LAK on r2SCAN geometries run on reduced-density amorphous InGaZnO₄ (ρ = 5.53 g cm⁻³), Ga atom (neighbours O at 1.83, 1.87, 1.88 and 2.34 Å; H at 1.69 Å; nearest metal Ga at 2.93 Å; 1.69 Å from the defect) at an O vacancy holding one H (charge +1; as H on metal; the missing O was bonded to 1 In, 1 Ga and 2 Zn; nearest metals Ga at 1.9 Å, Zn at 2.0 Å, In at 2.3 Å, Zn at 2.6 Å and Ga at 3.5 Å) (remark: such values missed their lab check; a learned potential made the glass) finished: quadrupole coupling C_Q of ⁷¹Ga = 20.3 MHz, field-gradient asymmetry η = 0.53
LAK on r2SCAN geometries run on amorphous In-Ga oxide (In:Ga = 1:1), Ga atom (with a share of the trapped electrons; neighbours O at 1.88, 1.88 and 1.88 Å; nearest metal In at 2.97 Å; 1.67 Å from the defect) at an O vacancy (charge 0; the missing O was bonded to 2 In and 1 Ga; nearest metals Ga at 1.7 Å, In at 1.9 Å, In at 2.0 Å, Ga at 3.7 Å and In at 3.7 Å) (remark: such values missed their lab check; a learned potential made the glass; the structure isn't a minimum in HSE06) finished: quadrupole coupling C_Q of ⁷¹Ga = 12.8 MHz, field-gradient asymmetry η = 0.50
r²SCAN run on amorphous In-Ga-Zn-O (In:Ga:Zn = 1:4:1), Ga atom (bonded to 4 O; 3.67 Å from the defect) at an O vacancy (charge +2; the missing O was bonded to 1 In and 2 Ga; nearest metals Ga at 1.7 Å, Ga at 2.1 Å, In at 2.8 Å, Zn at 3.0 Å and Ga at 3.4 Å) (remark: such values missed their lab check; a learned potential made the glass) finished: quadrupole coupling C_Q of ⁷¹Ga = -11.2 MHz, field-gradient asymmetry η = 0.88
HSE06 on r2SCAN geometries run on amorphous In-Ga-O with In:Ga = 1:5, Ga atom (neighbours O at 1.95, 1.96, 1.98 and 1.99 Å; H at 1.72 Å; nearest metal Ga at 3.00 Å; 1.72 Å from the defect) at an O vacancy holding one H (charge +1; as H on metal; the missing O was bonded to 3 Ga; nearest metals Ga at 1.9 Å, Ga at 2.1 Å, Ga at 2.3 Å, In at 3.0 Å and Ga at 3.4 Å) (remark: such values missed their lab check; a learned potential made the glass) finished: quadrupole coupling C_Q of ⁷¹Ga = 17.3 MHz, field-gradient asymmetry η = 0.69
r2SCAN with semicore states run on amorphous In-Ga-Zn-O (In:Ga:Zn = 2:2:1), Ga atom (bonded to 6 O at 1.87 to 2.05 Å), pristine, quenched model 5 (remark: such values missed their lab check; a learned potential made the glass) finished: quadrupole coupling C_Q of ⁷¹Ga = -19.0 MHz
HSE06 on r2SCAN geometries run on amorphous Ga2O3, Ga atom (bonded to 6 O; to 5 O without the defect; 3.86 Å from the defect) at an O vacancy holding two H (charge 0; as two H on metals; the missing O was bonded to 3 Ga; nearest metals Ga at 1.7 Å, Ga at 1.9 Å, Ga at 2.1 Å, Ga at 2.9 Å and Ga at 3.2 Å) (remark: such values missed their lab check; a learned potential made the glass) finished: quadrupole coupling C_Q of ⁷¹Ga = 30.0 MHz
HSE06 on r2SCAN geometries run on amorphous Ga-Zn-O with Ga:Zn = 5:1, Ga atom (bonded to 5 O; 3.89 Å from the defect) at an O vacancy holding one H (charge -1; as H on metal; the missing O was bonded to 2 Ga and 2 Zn; nearest metals Ga at 1.4 Å, Ga at 1.7 Å, Ga at 2.1 Å, Ga at 3.0 Å and Ga at 3.6 Å) (remark: such values missed their lab check; a learned potential made the glass; metals trap two of the electrons, and in HSE06 such forms are almost never as stable as charge +1) finished: quadrupole coupling C_Q of ⁷¹Ga = 14.0 MHz
r²SCAN run on amorphous In-Ga-Zn-O (In:Ga:Zn = 2:3:1), Ga atom (bonded to 4 O at 1.84 to 1.92 Å), pristine, quenched model 1 (remark: such values missed their lab check; a learned potential made the glass) finished: quadrupole coupling C_Q of ⁷¹Ga = -11.9 MHz, field-gradient asymmetry η = 0.67
HSE06 on r2SCAN geometries run on amorphous In-Ga-Zn oxide (In:Ga:Zn = 1:3:2), Ga atom (bonded to 4 O; 2.54 Å from the defect) at interstitial H (charge -1; as a hydroxyl; nearest metals Zn at 2.2 Å, Ga at 2.5 Å, Ga at 2.7 Å, In at 2.8 Å and Ga at 3.0 Å) (remark: such values missed their lab check; a learned potential made the glass; it may ionize in a larger cell; metals trap two of the electrons, and in HSE06 such forms are almost never as stable as charge +1; includes a lasting rearrangement of the glass) finished: quadrupole coupling C_Q of ⁷¹Ga = -17.8 MHz
r²SCAN run on amorphous In-Ga-Zn-O (In:Ga:Zn = 4:2:3), Ga atom (bonded to 4 O at 1.80 to 1.91 Å), pristine, quenched model 6 (remark: such values missed their lab check; a learned potential made the glass) finished: quadrupole coupling C_Q of ⁷¹Ga = -17.9 MHz, field-gradient asymmetry η = 0.78
r²SCAN run on amorphous In-Ga-Zn-O (In:Ga:Zn = 5:1:3), Ga atom (bonded to 4 O; 3.22 Å from the defect) at interstitial H (charge -1; as a hydroxyl; nearest metals Ga at 2.4 Å, Ga at 2.6 Å, Zn at 2.6 Å, In at 2.7 Å and In at 2.8 Å) (remark: such values missed their lab check; a learned potential made the glass; it may ionize in a larger cell; metals trap two of the electrons, and in HSE06 such forms are almost never as stable as charge +1; includes a lasting rearrangement of the glass; the sign means little, as η is near 1) finished: quadrupole coupling C_Q of ⁷¹Ga = -13.7 MHz, field-gradient asymmetry η = 0.98
HSE06 on r2SCAN geometries run on amorphous Ga-Zn oxide (Ga:Zn = 2:1), Ga atom (bonded to 4 O; 2.82 Å from the defect) at an O vacancy holding two H (charge +2; as one H on metal and a hydroxyl; the missing O was bonded to 3 Ga; nearest metals Ga at 1.6 Å, Ga at 2.0 Å, Ga at 2.7 Å, Ga at 3.4 Å and Ga at 3.4 Å) (remark: such values missed their lab check; a learned potential made the glass; includes a lasting rearrangement of the glass; the sign means little, as η is near 1) finished: quadrupole coupling C_Q of ⁷¹Ga = 28.0 MHz
HSE06 on r2SCAN geometries run on amorphous Ga-Zn-O with Ga:Zn = 1:1, Ga atom (bonded to 3 O; to 4 O without the defect; 2.52 Å from the defect) at an O vacancy (charge +2; the missing O was bonded to 2 Ga and 2 Zn; nearest metals Ga at 2.5 Å, Zn at 2.6 Å, Zn at 3.0 Å, Ga at 3.1 Å and Zn at 3.1 Å) (remark: such values missed their lab check; a learned potential made the glass) finished: quadrupole coupling C_Q of ⁷¹Ga = 63.9 MHz
r²SCAN run on amorphous In-Ga-O with In:Ga = 2:1, Ga atom (bonded to 5 O; 2.55 Å from the defect) at interstitial H (charge +1; as a hydroxyl; nearest metals Ga at 2.4 Å, In at 2.4 Å, Ga at 2.6 Å, Ga at 2.6 Å and In at 2.8 Å) (remark: such values missed their lab check; a learned potential made the glass; includes a lasting rearrangement of the glass) finished: quadrupole coupling C_Q of ⁷¹Ga = -24.2 MHz, field-gradient asymmetry η = 0.19
r2SCAN with semicore states run on amorphous In-Ga-Zn-O (In:Ga:Zn = 3:1:1), Ga atom (bonded to 4 O at 1.83 to 1.87 Å), pristine, quenched model 4 (remark: such values missed their lab check; a learned potential made the glass) finished: quadrupole coupling C_Q of ⁷¹Ga = -16.3 MHz